| Compound | System | Theory | Remark | Result |
|---|---|---|---|---|
| unfunctionalized GaN(10-10) | ordered monolayer of the phosphonic acid C18H39O3P (R-PO(OH)2 → RPO3H* + H*, R = octadecyl, H* on a surface anion) | BEEF-vdW on rev-vdW-DF2 geometries | this kind of calculation missed its lab check; at one density or more, protons moved, so the layer isn't quite the equation's product | packing density with the lowest energy per molecule (out of 2.43, 3.04 and 4.06) 2.43 molecules/nm² |
| bare ZrN(100) | ordered monolayer of the carboxylic acid C5H10O2 (R-COOH → RCOO* + ½ H2, R = butyl) | BEEF-vdW on rev-vdW-DF2 geometries | this kind of calculation missed its lab check | packing density with the lowest energy per molecule (out of 3.18, 3.82 and 4.77) 3.82 molecules/nm² |
| adsorbate-free Ir(111) surface | ordered monolayer of the sulfonic acid C12H26O3S (R-SO3H → RSO3* + ½ H2, R = dodecyl) | BEEF-vdW on rev-vdW-DF2 geometries | this kind of calculation missed its lab check | packing density with the lowest energy per molecule (out of 3.93, 4.49 and 5.24) 3.93 molecules/nm² |
| adsorbate-free Cu(100) surface | ordered monolayer of the phosphonic acid C11H26NO3P (R-PO(OH)2 → RPO3H* + ½ H2, R = 11-aminoundecyl) | rev-vdW-DF2 | this kind of calculation missed its lab check; at one density or more, a proton has passed between the heads, so the equation gives their average form | packing density with the lowest energy per molecule (out of 3.94, 4.51 and 5.26) 4.51 molecules/nm² |
| adsorbate-free Ni(111) surface | ordered monolayer of the sulfonic acid C6H6O3S (R-SO3H → RSO3* + ½ H2, R = phenyl) | r²SCAN+rVV10 on rev-vdW-DF2 geometries | this kind of calculation missed its lab check | packing density with the lowest energy per molecule (out of 3.21, 3.85 and 4.81) 4.81 molecules/nm² |
| bare θ-TaN(0001), Ta termination | ordered monolayer of the carboxylic acid C13H26O2 (R-COOH → RCOO* + ½ H2, R = dodecyl) | rev-vdW-DF2 | this kind of calculation missed its lab check; at one density or more, a carboxylate has bent over, and binds through its carbon too | packing density with the lowest energy per molecule (out of 3.84, 4.48 and 5.38) 3.84 molecules/nm² |
| unfunctionalized NiAl(110) | ordered monolayer of the phosphonic acid C6H7O3P (R-PO(OH)2 → RPO3* + H2, R = phenyl) | optB88-vdW on rev-vdW-DF2 geometries | this kind of calculation missed its lab check; at one density or more, the molecules pull a cation off the surface, and may etch it | packing density with the lowest energy per molecule (out of 3.46 and 4.33) 3.46 molecules/nm² |
| uncovered (110) surface of TiO$_2$ with the rutile structure | ordered monolayer of the amine C12H27N (R-NH2 → RNH2*, R = dodecyl) | r²SCAN+rVV10 on rev-vdW-DF2 geometries | this kind of calculation missed its lab check; sensitive to the slab's thickness; at one density or more, not every molecule is bonded to the surface | packing density with the lowest energy per molecule (out of 2.61, 3.49 and 5.23) 2.61 molecules/nm² |
| Ge(111):H (1 H per topmost Ge) | ordered monolayer of the alkene C14H28 (Ge-H* + R-CH=CH2 → Ge-CH2CH2R*, R = dodecyl) | BEEF-vdW on rev-vdW-DF2 geometries | this kind of calculation missed its lab check | packing density with the lowest energy per molecule (out of 3.61 and 4.81) 3.61 molecules/nm² |
| bare w-ZnO(10-10) | ordered monolayer of the thiol C12H23F3S (R-SH → RS* + H*, R = 12,12,12-trifluorododecyl, H* on a surface anion) | r²SCAN+rVV10 on rev-vdW-DF2 geometries | this kind of calculation missed its lab check | packing density with the lowest energy per molecule (out of 2.39, 2.98 and 3.98) 2.98 molecules/nm² |
| Al$_2$O$_3$(1-102) (α phase, clean surface) | ordered monolayer of the phosphonic acid C12H27O3P (R-PO(OH)2 → RPO3H* + H*, R = dodecyl, H* on a surface anion) | rev-vdW-DF2 | this kind of calculation missed its lab check; at one density or more, protons moved, so the layer isn't quite the equation's product | packing density with the lowest energy per molecule (out of 2.74 and 4.11) 4.11 molecules/nm² |
| unfunctionalized MgO(100) | ordered monolayer of C6H6O (R-OH → RO* + H*, R = phenyl, H* on a surface anion) | rev-vdW-DF2 | this kind of calculation missed its lab check; at one density or more, protons moved, so the layer isn't quite the equation's product | packing density with the lowest energy per molecule (out of 3.25, 3.79 and 4.55) 3.25 molecules/nm² |
| pristine m-ZrO$_2$(001) | ordered monolayer of the carboxylic acid C13H26O2 (R-COOH → RCOO* + H*, R = dodecyl, H* on a surface anion) | r²SCAN+rVV10 on rev-vdW-DF2 geometries | this kind of calculation missed its lab check; at one density or more, includes a rearrangement of the surface | packing density with the lowest energy per molecule (out of 2.48 and 3.73) 2.48 molecules/nm² |
| adsorbate-free Ti(0001) surface | ordered monolayer of the carboxylic acid C11H5F17O2 (R-COOH → RCOO* + ½ H2, R = 1H,1H,2H,2H-perfluorodecyl) | r²SCAN+rVV10 on rev-vdW-DF2 geometries | this kind of calculation missed its lab check; r2SCAN+rVV10's magnetism here may be an artefact; at one density or more, a carboxylate has bent over, and binds through its carbon too; at one density or more, without spin, though the layer may be magnetic | packing density with the lowest energy per molecule (out of 2.25, 2.69 and 3.37) 2.25 molecules/nm² |
| uncovered (110) surface of SnO$_2$ with the rutile structure | ordered monolayer of the phosphonic acid C12H24F3O3P (R-PO(OH)2 → RPO3H* + H*, R = 12,12,12-trifluorododecyl, H* on a surface anion) | rev-vdW-DF2 | this kind of calculation missed its lab check; sensitive to the slab's thickness; at one density or more, not every molecule is bonded to the surface; at one density or more, a proton has passed between the heads, so the equation gives their average form; at one density or more, protons moved, so the layer isn't quite the equation's product | packing density with the lowest energy per molecule (out of 2.33, 3.11 and 4.66) 2.33 molecules/nm² |
| unfunctionalized AlN(10-10) | ordered monolayer of C6H6O (R-OH → RO* + H*, R = phenyl, H* on a surface anion) | BEEF-vdW on rev-vdW-DF2 geometries | this kind of calculation missed its lab check | packing density with the lowest energy per molecule (out of 2.59, 3.24 and 4.32) 3.24 molecules/nm² |